First-principles data

reaction Rh(acac)(cod)* → Rh(cyclo[CH2CH2CHCHCH2CHCHCH])(acac)* + H* on Rh(111) precovered with 3.8 NH per nm², 1.57 nm² cell, acac: acetylacetonate, cod: 1,5-cyclooctadiene by RPBE//rev-vdW-DF2 => change in transition-state energy from the clean surface, with both energies relative to the gas 1.16 eV
the reaction HF* → F* + H* on Ru(0001) precovered with 3.9 CO per nm², 1.02 nm² cell by RPBE//rev-vdW-DF2 (remark: it binds differently on the clean surface) => change in transition-state energy from the clean surface, with both energies relative to the gas 0.06 eV
the reaction Mo((CH3)3CN)2(N(CH3)2)2* → Mo(CH3C(CH2)(CH3)N)((CH3)3CN)(N(CH3)2)2* + H* on Mo(110) precovered with 14.3 Zn per nm², 1.75 nm² cell by rev-vdW-DF2 (remark: this method missed its lab check on clean surfaces' barriers; it binds differently on the clean surface) => change in transition-state energy from the clean surface, with both energies relative to the gas 4.57 eV